Computed values

r²SCAN predicts that an O atom (bonded to 3 In; 3.07 Å from the defect) at an O vacancy holding one H (charge -1; as H on metal; the missing O was bonded to 2 In and 1 Ga; nearest metals In at 1.6 Å, Ga at 1.8 Å, In at 2.2 Å, In at 3.5 Å and In at 3.5 Å) in amorphous indium-gallium oxide (2:1 In:Ga) (remark: such values missed their lab check; a learned potential made the glass; it may ionize in a larger cell; metals trap two of the electrons, and in HSE06 such forms are almost never as stable as charge +1) has a quadrupole coupling C_Q of ¹⁷O of 2.76 MHz and a field-gradient asymmetry η of 0.21. r²SCAN gives an O atom (bonded to 3 Ga; 3.28 Å from the defect) at interstitial H (charge -1; as a hydroxyl; nearest metals Ga at 2.3 Å, Ga at 2.5 Å, In at 2.6 Å, Ga at 2.6 Å and In at 2.9 Å) in amorphous In-Ga oxide (In:Ga = 1:1) (remark: such values missed their lab check; a learned potential made the glass; metals trap two of the electrons, and in HSE06 such forms are almost never as stable as charge +1; includes a lasting rearrangement of the glass) a quadrupole coupling C_Q of ¹⁷O of 5.32 MHz and a field-gradient asymmetry η of 0.57. r²SCAN predicts that an O atom (bonded to 2 In and 1 Ga; 3.34 Å from the defect) at interstitial H (charge -1; as a hydroxyl; nearest metals Ga at 2.7 Å, Ga at 2.7 Å, In at 2.8 Å, In at 2.8 Å and Ga at 3.2 Å) in amorphous indium-gallium oxide (3:1 In:Ga) (remark: such values missed their lab check; a learned potential made the glass; metals trap two of the electrons, and in HSE06 such forms are almost never as stable as charge +1; includes a lasting rearrangement of the glass) has a quadrupole coupling C_Q of ¹⁷O of 5.13 MHz and a field-gradient asymmetry η of 0.40. r²SCAN predicts that an O atom (bonded to 3 Zn; 3.09 Å from the defect) at an O vacancy holding one H (charge +1; as H on metal; the missing O was bonded to 1 Ga and 3 Zn; nearest metals Zn at 1.8 Å, Zn at 1.8 Å, Zn at 2.7 Å, Zn at 2.9 Å and Ga at 2.9 Å) in amorphous In-Ga-Zn oxide (In:Ga:Zn = 1:3:6) (remark: such values missed their lab check; a learned potential made the glass; includes a lasting rearrangement of the glass) has a quadrupole coupling C_Q of ¹⁷O of 5.46 MHz and a field-gradient asymmetry η of 0.28.